Q: What does LAK + Boltzmann transport with a constant mean free path give for TlTe (space group I4/mcm) (r2SCAN structure) (remark: not checked against measurements; without dispersion, so weakly bound layers or chains may lie too far apart)?
A: The transverse orbital magnetoresistance Δρ/ρ (averaged over three axes, with field times mean free path at 100 T nm) is 3.4 %, the transverse orbital magnetoresistance Δρ/ρ (averaged over three axes, with field times mean free path at 1000 T nm) is 52 %, the longitudinal orbital magnetoresistance Δρ/ρ (averaged over three axes, with field times mean free path at 100 T nm) is 1.7 % and the longitudinal orbital magnetoresistance Δρ/ρ (averaged over three axes, with field times mean free path at 1000 T nm) is 13 %.